| Crystal | Space group | System | Theory | Remark | Result | experimental value |
|---|---|---|---|---|---|---|
| tetragonal stannous oxide | - | - | r2SCAN+rVV10 | - | density of states within about 0.4 eV of the Fermi energy 0.037 states/eV per atom | - |
| Y₂Rh₂Zn(010) slab | Immm, no. 71 | film 11.6 angstroms in thickness | HISS | - | workfunction 3.31 eV | - |
| YRh₂PdGa₄ | R3̄m, no. 166 | neutral gallium-on-palladium antisite defect (GaPd), supercell size: 32 atoms | r2SCAN+D3(BJ) | - | density of states within about 0.4 eV of the Fermi energy 0.422 states/eV per atom | - |
| RbFeSe₂ | C2/c, no. 15 | arsenic atom occupying a selenium lattice site (AsSe), sublattice concentration 1/16 | DFT (LDA) | doubtful: it includes the strain energy of another functional's geometry | ΔE_sub 1.73 eV | - |
| Cd₅HgTe₆ | P1, no. 1 | bismuth atom occupying a tellurium lattice site (BiTe) (site 3 of 3), sublattice concentration 1/18 | DFT-r2SCAN | - | calculated largest energy gap near the Fermi level 0.597 eV; calculated energy gap between occupied and unoccupied states 0.000 eV | - |
| Cu2Ag4Au2Al | Cm | - | DFT-PBEsol | - | density of states within about 0.4 eV of the Fermi energy 0.297 states/eV per atom; enthalpy of mixing ΔH_mix from the Cm end members Ag₄Au₄Al and Cu₄Ag₄Al -9.247 meV/atom | - |
| Y₂GaSnGe | P2₁/m, no. 11 | neutral gallium monovacancy (VGa), supercell size: 30 atoms | DFT-PBEsol | - | density of states within about 0.4 eV of the Fermi energy 0.548 states/eV per atom | - |
| Bi₃AsSe₃(010) slab | P2₁/m, no. 11 | film 4.2 angstroms in thickness | DFT (LDA) | doubtful: it includes the strain energy of another functional's geometry | surface energy γ 0.44 J/m2 | - |
| Li₂FeBr₄ | Cmmm, no. 65 | - | r2SCAN+rVV10 | - | largest on-site spin moment 3.608 Bohr magnetons | - |
| germanium monotelluride (GeTe) | P3m1, no. 156 | 2D form, 3 monolayers | DFT-HSE06 | doubtful | electron affinity 4.39 eV | GeTe (R3m): electron affinity 4.2 eV (2e+20 carriers per cm³, from Al-Al2O3-GeTe junction, tunnelling) |
| Ni₃Si₄(001) slab | C2/m, no. 12 | film 17.9 angstroms in thickness | MS-PBEl | - | density of states within about 0.2 eV of the Fermi energy 0.296 states/eV per atom | - |
| Cd₂Zn₃S₄Se(100) slab | Imm2, no. 44 | film 7.9 angstroms in thickness | HISS | - | electron affinity 3.54 eV | - |
| RbICl(100) slab | P1̄, no. 2 | film 9.1 angstroms in thickness | DFT-HSE06 | - | electron affinity 3.10 eV | - |
| CaZr₅N₆(010) slab | C2/m, no. 12 | film 9.7 angstroms in thickness | DFT-HSE06 | - | workfunction 2.56 eV | - |
| Sr₄BiSbO | Cmcm, no. 63 | - | DFT-HSE06 | doubtful: it includes the strain energy of another functional's geometry | enthalpy of mixing ΔH_mix from the I4/mmm end members Sr₄Bi₂O and Sr₄Sb₂O 0.305 meV/atom | - |
| Hf6N2O | P-31m | neutral N vacancy, 27-atom cell | DFT-r2SCAN | - | density of states within about 0.4 eV of the Fermi energy 0.535 states/eV per atom | - |
| SrPd₃Si | P4/nmm, no. 129 | neutral strontium monovacancy (VSr), supercell size: 40 atoms | DFT-HSE06 | - | density of states within about 0.4 eV of the Fermi energy 0.327 states/eV per atom | - |
| ZrTiN(100) slab | Pmmn, no. 59 | film 9.5 angstroms in thickness | HISS | - | workfunction 2.76 eV | - |
| HfMoFe₄ | F4̄3m, no. 216 | zirconium atom occupying a hafnium lattice site (ZrHf), sublattice concentration 1/4 | DFT-HSE06 | - | density of states within about 0.4 eV of the Fermi energy 0.455 states/eV per atom; spin polarization ratio near the Fermi energy 50.05 %; total magnetic moment per cell 40.9 Bohr magnetons; largest on-site spin moment 2.932 Bohr magnetons | - |
| Cs₂NiP₂S₆ | P2₁/c, no. 14 | neutral phosphorus monovacancy (VP), pure-element reservoirs, 44-atom supercell | DFT-PBEsol | doubtful | formation energy 1.67 eV | - |
| V3Al | Pm-3n | Hg substituting for Al, 1 in 8 | DFT-r2SCAN | - | ΔE_sub 1.32 eV | - |
| montroydite (mercury(II) oxide) | - | selenium atom occupying a mercury lattice site (SeHg), sublattice concentration 1/16 | HLE16 | - | calculated largest energy gap near the Fermi level 1.080 eV; calculated energy gap between occupied and unoccupied states 0.246 eV | undoped HgO (Pnma): band gap 2.21 eV (300 K) |
| YScInAl(110) slab | F4̄3m, no. 216 | film 5.0 angstroms in thickness | DFT-r2SCAN | - | workfunction 3.40 eV | - |
| SrMgAuAg(112̄0) slab | R3m, no. 160 | film 7.0 angstroms in thickness | r2SCAN+SOC | doubtful | density of states within about 0.2 eV of the Fermi energy 0.436 states/eV per atom | - |